When Ga<sub>2</sub>SSe (R3m, no. 160) is calculated with r2SCAN+D3(BJ), the electron effective mass is 0.40 electron masses.
When CaSbO3 (R-3) (on the lattice of CaBiO3) is calculated with HLE17, the electron effective mass is 0.49 electron masses.